GaAsO₄ [C222₁] by PBEsol → formation enthalpy -1.54 eV atom⁻¹; vs experimental value: GaAsO4 (P3121): formation enthalpy -240.6 kcal/mol (298 K)
ZnPtCoTi [F-43m] by PET-OMat-S (machine-learned potential) (remark: not the ground state) → formation enthalpy -0.57 eV atom⁻¹
ZnPd₃ [Imm2] by r²SCAN (remark: doubtful: it includes the strain energy of another functional's geometry) → formation enthalpy -0.32 eV atom⁻¹
Cr2Ir2Co2GaSi [P-4m2] by r²SCAN → formation enthalpy -0.35 eV atom⁻¹
Ni₃Mg₂Ba [P4/mmm] by r²SCAN → formation enthalpy 0.18 eV atom⁻¹
PbAgTeF [P4/nmm] by PBEsol → formation enthalpy -0.97 eV atom⁻¹
Cd3AsCl3 [Pm] by PET-OMAD-S (machine-learned potential) → formation enthalpy -0.69 eV atom⁻¹
AuSmO₂ [R-3m] by SCAN+rVV10 (remark: doubtful: it includes the strain energy of another functional's geometry) → formation enthalpy -2.27 eV atom⁻¹